Calculated properties

## gas-phase dissociation MoMeCl → MoCl + CH3
ωB97M-V//ωB97X-D3(BJ) results
remark: not checked against measurements
energy required to break the bond at T = 0 K: 2.32 eV

## In-Ga-Zn oxide (amorphous, 4:2:3 metal atomic ratio), O atom (bonded to 2 In, 1 Ga and 1 Zn at 1.87 to 2.38 Å), defect-free, melt-quenched sample 2
LAK on r2SCAN geometries results
remark: such values missed their lab check; a learned potential made the glass
C_Q(¹⁷O): -2.32 MHz

## N on O's site in amorphous In-Ga-Zn oxide (In:Ga:Zn = 1:3:2), at an O site originally bonded to Ga at 1.82 Å, Ga at 1.83 Å, Zn at 1.99 Å
HISS results
remark: a learned potential made the glass; not checked against measurements, and a related check on crystals missed; one site in one model
reaction energy ΔE for V_O (charge 0) + ½N<sub>2</sub> → filled site (charge -1) with E<sub>F</sub> at the conduction band minimum (negative if favourable): -0.84 eV
reaction energy ΔE for V_O (charge +2) + ½N<sub>2</sub> → filled site (charge -1) with E<sub>F</sub> at the conduction band minimum (negative if favourable): -3.45 eV

## substitutional O on one Si site 0.6 Å below the Si-terminated C54-TiSi<sub>2</sub>(111) surface, shortest axis a, longest axis c, oxygen relaxes out of the lattice site
BEEF-vdW on rescaled rev-vdW-DF2 geometries results
remark: the same calculation in rev-vdW-DF2 missed its lab check on pure metals; the clean surface is partly reconstructed
E<sub>sub</sub> (O from H<sub>2</sub>O(g) − H<sub>2</sub>(g), Si to Si(s)): -0.39 eV
seg. energy (ref. like site at depth 4.4 Å, negative favors this site): -2.27 eV

## aqueous [AgCl(H2O)2], distorted T-shaped, singlet
ωB97M-V/SMD//B3LYP-D4 with no outer waters results
E<sub>HOMO</sub>: -9.413 eV
LUMO level (possibly a diffuse orbital): 0.415 eV
implicit solvation energy: -122.5 kJ/mol
electric dipole moment: 13.39 D

## interstitial N at the (111) twin boundary in MnP-type NiSi, 2.63 solute atoms per nm²
PBEsol + Landauer transport results
remark: the same calculation in r2SCAN missed its lab check on pure metals' clean boundaries; the functionals differ widely on the added resistance; may not be converged
additional specific resistance due to the solute: -0.070 fΩ m²
area-normalized resistance: 1.40 fΩ m²
mean probability of electron backscattering at the interface: 46.5 %
area-normalized Landauer conductance: 0.3319 ×10¹⁵ S/m²

## interstitial N solute at the symmetric Σ5 (310) grain boundary with tilt axis [001] in CsCl-structure NiAl, 1.29 solutes per nm² of boundary
LAK + Landauer transport results
remark: the same calculation in r2SCAN missed its lab check on pure metals' clean boundaries
additional specific resistance due to the solute: 0.164 fΩ m²
area-normalized resistance: 0.758 fΩ m²
mean probability of electron backscattering at the interface: 43.1 %
area-normalized Landauer conductance: 0.5679 ×10¹⁵ S/m²

## In-Ga-Zn oxide (amorphous, 1:1:2 metal atomic ratio), O atom (bonded to 4 Zn; 2.50 Å from the defect) at an O vacancy (charge +2; the missing O was bonded to 1 In and 3 Zn; nearest metals In at 2.1 Å, Zn at 2.3 Å, Zn at 2.5 Å, Zn at 2.8 Å and Ga at 3.4 Å)
r²SCAN results
remark: not checked against measurements; a learned potential made the glass; without the cell's charged background, about 0.2 eV higher per unit of positive charge; with the core hole its sign may differ
ΔE<sub>B</sub>(O 1s, initial state) with respect to the pristine-film O average: 0.52 eV
initial-state O 1s core-level binding energy shift relative to the same atom in the defect-free structure: 0.53 eV

## neutral Cu atom interacting with a neutral Ru atom in vacuum, lowest-energy spin-unrestricted solution found
scalar-relativistic r2SCAN results
twice the total spin projection (2S_z) at 0.7 Å: 1
twice the total spin projection (2S_z) at 0.8 Å: 1
twice the total spin projection (2S_z) at 0.9 Å: 1
twice the total spin projection (2S_z) at 1 Å: 1
twice the total spin projection (2S_z) at 1.1 Å: 1
twice the total spin projection (2S_z) at 1.2 Å: 1

## polar orthorhombic (Pca21) HfO2 with Sc on 12.5% of the cation sites and Nb on 12.5% of the cation sites, stress-free, one quasi-random Hf24Sc4Nb4O64 cell
r2SCAN+rVV10 results
remark: not checked against measurements
Hill bulk modulus, B<sub>H</sub>: 212 GPa
isotropic aggregate shear modulus, (G<sub>V</sub> + G<sub>R</sub>)/2: 115 GPa

## reaction Al(CH3CH(CH2)CH3)2(CH3O)* → Al(CH3CH(CH2)CH3)(CH3O)* + CH3CH(CH2)CH3* on Al-terminated Al3Ta(110)
rev-vdW-DF2 results
remark: this method missed its lab check; a bond is so stretched that an adsorbate may be little more than its pieces; the path may not begin at the reactant's pose; the top lies below the separated reactants or products
energy barrier for the surface reaction from the adsorbed initial state: 0.13 eV

## C substitution for Si at the Σ11 (113)[1-10] symmetric tilt GB in fluorite NiSi<sub>2</sub>, one impurity atom per 0.72 nm²
r²SCAN results
remark: not checked against measurements
Rice-Wang embrittlement energy per solute atom, signed negative for embrittlers and positive for cohesion enhancers, solute not redistributed after cleavage: 0.94 eV
solute-induced change in work of separation, without solute migration to a more stable surface site: 0.21 J m⁻²
energy to transfer the solute from a substitutional site in bulk NiSi<sub>2</sub> to the free-surface site where cleavage leaves it: -0.96 eV

## Cu substituted at the Ta position in non-crystalline TaB<sub>2</sub>, averaged over sites
RPBE on r2SCAN geometries results
remark: not checked against measurements; a learned potential made the glass; some hops end in hardly any well; some hops differ from the host atom's; sites were chosen for an easy hop of the host's atom
vacancy-hop activation energy relative to Ta self-diffusion (migration barrier difference minus binding energy): -1.45 eV

## amorphous In-Ga oxide (In:Ga = 1:2), H atom (neighbours Ga at 1.66 Å (which has 3 O), In at 1.97 Å (5 O); nearest O at 2.61 and 2.69 Å) at an O vacancy holding one H (charge +1; as H on metal; the missing O was bonded to 2 In and 1 Ga; nearest metals Ga at 1.9 Å, In at 2.2 Å, In at 2.4 Å, Ga at 3.0 Å and Ga at 3.4 Å)
r²SCAN results
remark: such values missed their lab check, which had only other elements; a learned potential made the glass
²H C_Q: 0.069 MHz
η<sub>Q</sub>: 0.26

## amorphous In-Ga-Zn oxide (In:Ga:Zn = 3:1:2), In atom (bonded to 5 O; 3.61 Å from the defect) at an O vacancy holding one H (charge +1; as H on metal; the missing O was bonded to 3 In and 1 Zn; nearest metals Zn at 2.0 Å, In at 2.2 Å, In at 2.5 Å, In at 2.5 Å and In at 3.6 Å)
HSE06 on r2SCAN geometries results
remark: such values missed their lab check, which had only other elements; a learned potential made the glass
C_Q(¹¹⁵In): -423 MHz

## aqueous [HfF2(OH)2(H2O)2], distorted octahedral, singlet
B3LYP-D4/C-PCM with no outer waters results
harmonic wavenumber of the highest-frequency mode: 3853 1/cm

## wurtzite ZnO with In on 4.17% of the cation sites and compensating vacancies on 2.08% of the cation sites, stress-free, one quasi-random Zn45In2O48 cell, single domain
r2SCAN+rVV10 results
frozen-ion piezoelectric constant e33: -0.64 C m⁻²
ion-relaxation contribution to e33: 2.54 C m⁻²
clamped-ion elastic constant C33: 302 GPa

## AlN (aluminum nitride), C<sub>N</sub>–H<sub>i</sub>, lowest formation energy configuration for each q
HSE06 results
remark: not checked against measurements
minimum eigenvalue of the elastic dipole tensor P(q = +1), electron chemical potential at the VBM (positive for a defect that expands the host): 3.0 eV
middle of the three eigenvalues of the elastic dipole P, charge state q = +1, Fermi level pinned at the VBM, P > 0 for expansion: 8.4 eV
largest principal value of the elastic dipole tensor in charge state +1 with the Fermi level at the VBM (positive for lattice expansion): 10.2 eV

## CH<sub>2</sub>CO* → CH<sub>2</sub>* + CO* on W(110)
RPBE//rev-vdW-DF2 results
remark: not checked against measurements
reaction energy at infinite separation of the adsorbed species: -0.22 eV

## B-substituted wurtzite Al<sub>0.67</sub>Sc<sub>0.33</sub>N (16.7% cation-site substitution), (0001) film, +3% biaxial strain, one Al<sub>24</sub>Sc<sub>16</sub>B<sub>8</sub>N<sub>48</sub> SQS
GGA-PBEsol results
remark: not checked against measurements
lattice constant a: 3.319 Å
c-axis lattice parameter: 4.643 Å

## Ta(NMe2)5 adsorbed on TiN(111), with a full layer of NH in the places of the next N, adsorbed as the whole molecule, 0.68 per square nanometre
r2SCAN+rVV10 results
remark: an idealized termination
E<sub>def</sub>(surface): 0.01 eV
deformation energy of the adsorbate: 0.06 eV
interaction energy of the strained adsorbate and surface in the distortion/interaction analysis: -0.91 eV
change in nonlocal dispersion energy on adsorption: -0.73 eV

## pair of bare Co(0001) and, as its reference, amorphous SiO<sub>2</sub> with 4.1 OH/nm², initial uptake of MoOCl4 with no inhibitor, precursor supplied at 10 Pa
transition-state theory on rev-vdW-DF2//r2SCAN+rVV10 (no better than guessing on published processes) results
remark: this method missed its lab check on sticking probabilities; first steps on ideal surfaces, not a film's selectivity; one patch of a glass that a learned potential made; the slab has a lower form; this approach missed its lab check on selectivity; uptake on Co(0001) may be too high
log10[uptake rate on Co(0001) / uptake rate on SiO<sub>2</sub>] at 250 °C: 2.3
log10[uptake rate on Co(0001) / uptake rate on SiO<sub>2</sub>] at 400 °C: 2.9
log10[uptake rate on Co(0001) / uptake rate on SiO<sub>2</sub>] at 550 °C: 3.2

## hexagonal AlPdLu [No. 189]
GGA-PBEsol results
remark: the lattice has imaginary phonons at 295 K in one or more functionals
a: 7.0509 Å
c-axis lattice parameter: 3.8782 Å

## the gas-phase dissociation Mo(C6H6)(CO)2 → Mo(CO)2 + C6H6
B2GP-PLYP-D3(BJ)//ωB97X-D3(BJ) results
remark: not checked against measurements; a ground state's spin is unsure
energy required to break the bond at T = 0 K: 3.29 eV